Calculated properties

At the DFT-PBEsol level, Ca₃Pd₄Sn₂ in C2/m, monoclinic (remark: doubtful) shows an electronic density of states near the Fermi level (within about 0.2 eV) of 0.428 states/eV per atom.

According to DFT-r2SCAN, a (110) surface slab of WTiO₄ (~7 Å thick ({100} of the parent tetragonal lattice), outermost O replaced by Te) has an electronic density of states near the Fermi level (within about 0.2 eV) of 0.250 states/eV per atom.